r2SCAN run on [110]-axis ATGB with a 90.0° tilt angle and (-1 1 0)/(0 0 -1) boundary planes in CsCl-structure NiAl finished: areal excess volume = 0.36 Å, minimum Al-Al distance = 2.58 Å, minimum Al-Ni distance = 2.25 Å, minimum Ni-Ni distance = 2.33 Å
r2SCAN run on the intrinsic stacking fault on (1 1 1) with displacement vector 1/6[1 1 -2] in fcc Rh finished: areal excess volume = 0.01 Å, minimum Rh-Rh distance = 2.68 Å
r2SCAN run on [110]-axis ATGB with a 12.7° tilt angle and (-6 6 7)/(-7 7 5) boundary planes in CsCl-structure RuAl finished: areal excess volume = 0.22 Å, minimum Al-Al distance = 2.44 Å, minimum Al-Ru distance = 2.31 Å, minimum Ru-Ru distance = 2.46 Å